Computed values

Crystal  Case  Method  Remark  Result
CH₃NC* → CH₂NC* + H* over Ni-terminated δ-Ni₂Si(100) (axes b < a < c) in the presence of 15.3 Si per nm²  slab cell with a surface area of 1.05 nm²  RPBE//rev-vdW-DF2  the barrier may be too high, as the path starts above the reactants' lowest state; the surface itself rearranges  intrinsic activation energy of the surface step, from the adsorbed reactant 1.16 eV; reverse barrier referenced to the products adsorbed separately 1.08 eV; transition-state destabilisation relative to the clean surface, both energies referenced to the gas (positive = less stable) 0.55 eV
reaction Ni(iPr-amd)2* → Ni(iPr-amd)* + iPr-amd* on Al-terminated NiAl(100)  iPr-amd: N,N'-diisopropylacetamidinate  optB88-vdW//rev-vdW-DF2  the same calculation in rev-vdW-DF2 missed its lab check; an adsorbed state has a lower form, perhaps behind a barrier; the path may rise further; only an estimate, as no saddle converged  intrinsic activation energy of the surface step, from the adsorbed reactant 0.40 eV
reaction MoH2Cp2* → MoHCp2* + H* on Mo(110) precovered with 4.6 NH per nm²  slab cell with a surface area of 1.75 nm²  rev-vdW-DF2  this method missed its lab check on clean surfaces' barriers; an adsorbate's ring lies on the surface, and has nearly left its metal  intrinsic activation energy of the surface step, from the adsorbed reactant 0.13 eV
surface reaction SiH₃Cl(ads) → SiH₂Cl(ads) + H(ads) on Co/Si-terminated CoSi(100) initially covered with CO at 3.4 per nm²  slab cell with a surface area of 1.17 nm²  rev-vdW-DF2  this method missed its lab check on clean surfaces' barriers; it may split as it lands  intrinsic activation energy of the surface step, from the adsorbed reactant 0.33 eV
reaction Rh(Cp)* → Rh(cyclo[CCHCHCHCH])* + H* on Si-terminated MnP-type RhSi(011) (axes b < a < c) precovered with 15.2 Si per nm²  slab cell with a surface area of 1.58 nm²  r2SCAN+rVV10//rev-vdW-DF2  the same calculation in rev-vdW-DF2 missed its lab check on clean surfaces' barriers; the surface itself rearranges  intrinsic activation energy of the surface step, from the adsorbed reactant 1.31 eV
reaction chd* → cyclo[CH2CHCHCHCHCH]* + H* on Rh(111) precovered with 1.9 (Cp) per nm²  1.57 nm² cell, chd: 1,3-cyclohexadiene  r2SCAN+rVV10//rev-vdW-DF2  the same calculation in rev-vdW-DF2 missed its lab check on clean surfaces' barriers; the slab's lower magnetic state isn't used  intrinsic activation energy of the surface step, from the adsorbed reactant 0.32 eV
the reaction AlH(CH3O)* → Al(CH3O)* + H* on Al-terminated D023-ZrAl3(110)  -  rev-vdW-DF2  this method missed its lab check  intrinsic activation energy of the surface step, from the adsorbed reactant 0.61 eV
reaction Ti(N(CH3)2)3(Cp)* → Ti(CH3NCH2)(N(CH3)2)2(Cp)* + H* on Si-terminated C54-TiSi2(111) precovered with 8.8 Si per nm²  slab cell with a surface area of 1.82 nm²  rev-vdW-DF2  this method missed its lab check on clean surfaces' barriers; the barrier may be too high, as the path starts above the reactants' lowest state; the search may have missed a lower arrangement of the layer  intrinsic activation energy of the surface step, from the adsorbed reactant 1.04 eV; transition-state energy relative to the gas-phase reactant -0.43 eV; transition-state destabilisation relative to the clean surface, both energies referenced to the gas (positive = less stable) -0.30 eV
the reaction CH3C(CH)OH* → CH3C(CH)O* + H* on Al/Cu-terminated η2-CuAl(001) (axes b < c < a)  -  optB88-vdW//rev-vdW-DF2  the same calculation in rev-vdW-DF2 missed its lab check  intrinsic activation energy of the surface step, from the adsorbed reactant 0.38 eV
the reaction CH3OH* → CH3O* + H* on Ir(111) precovered with 1.9 (MeCp) per nm²  1.61 nm² cell  RPBE//rev-vdW-DF2  -  intrinsic activation energy of the surface step, from the adsorbed reactant 1.00 eV; reverse barrier referenced to the products adsorbed separately 0.38 eV
surface decomposition of PH₃* to PH₂* + H* on the Si termination of Mo₅Si₃(110)  -  optB88-vdW//rev-vdW-DF2  the same calculation in rev-vdW-DF2 missed its lab check  intrinsic activation energy of the surface step, from the adsorbed reactant 0.05 eV; transition-state energy relative to the gas-phase reactant -1.27 eV
elementary step CHCHCCHCHC* + * → CHCCHCHC* + CH* on Pt(111)  -  rev-vdW-DF2  this method missed its lab check  intrinsic activation energy of the surface step, from the adsorbed reactant 1.01 eV
reaction Ru(C6H6)(chd)* → Ru(chd)* + C6H6* on Ru(10-15) precovered with 1.2 chd per nm²  1.69 nm² cell, chd: 1,3-cyclohexadiene  rev-vdW-DF2  this method missed its lab check on clean surfaces' barriers; an adsorbate's ring lies on the surface, and has nearly left its metal; DFT didn't follow the whole path  intrinsic activation energy of the surface step, from the adsorbed reactant 0.21 eV
CH₃Br* → CH₃* + Br* on the Mo/Si-terminated (110) surface of tetragonal MoSi₂  -  optB88-vdW//rev-vdW-DF2  the same calculation in rev-vdW-DF2 missed its lab check  intrinsic activation energy of the surface step, from the adsorbed reactant 0.75 eV; transition-state energy relative to the gas-phase reactant -0.11 eV
the reaction SiH3SiH2* → SiH3* + SiH2* on Ni/Si-terminated NiSi(010) (axes b < a < c)  -  RPBE//rev-vdW-DF2  further bonds break past the saddle  intrinsic activation energy of the surface step, from the adsorbed reactant 0.28 eV
H₂* → 2 H* on Al/Rh-terminated RhAl(110) at 4.9 I nm⁻² precoverage  slab cell with a surface area of 1.01 nm²  optB88-vdW//rev-vdW-DF2  the same calculation in rev-vdW-DF2 missed its lab check on clean surfaces' barriers  intrinsic activation energy of the surface step, from the adsorbed reactant 0.07 eV; reverse barrier referenced to the products adsorbed separately 0.51 eV; transition-state energy relative to the gas-phase reactant -0.03 eV; transition-state destabilisation relative to the clean surface, both energies referenced to the gas (positive = less stable) 0.35 eV